compound, symmetry, case, functional, remark, result
Pd7SnGe2, I4/mmm, "(100) surface, 4.0 Å film", r2SCAN+SOC, doubtful, density of states within about 0.2 eV of the Fermi level 0.416 states/eV per atom
Sc₅HfZn₆(010), "Cmmm, orthorhombic", film 14.0 angstroms in thickness, r2SCAN+SOC, doubtful: it includes the strain energy of another functional's geometry, surface energy 1.5 J/m²
Ni₅AlSe₂, "I4/mmm, tetragonal", "sheet, thickness of 2 layers", rVV10, -, density of states within about 0.2 eV of the Fermi level 0.519 states/eV per atom
LaRu₂GeN(100), "Cmcm, orthorhombic", film 7.9 angstroms in thickness, r²SCAN, -, mean distance to the nearest neighbour 2.148 Å; distance between the film's outermost nuclei 6.083 Å; shortest distance between two atoms 1.801 Å
ordered LaTa₀.₅Nb₀.₅O₄, "C2, monoclinic", -, r²SCAN, -, volume 14 Å³ per atom
HfNb5C4, C2/m, "(100) surface, 13.2 Å film", SevenNet-0 (machine-learned potential), -, surface energy 2.0 J/m²
AuCu₃Al₂, "C2/c, monoclinic", -, HSE12, -, density of states within about 0.4 eV of the Fermi level 0.167 states/eV per atom
ordered WS₁.₅Te₀.₅, "C2/m, monoclinic", "sheet, 1 layer thick", BEEF-vdW, doubtful, electron affinity 4.5 eV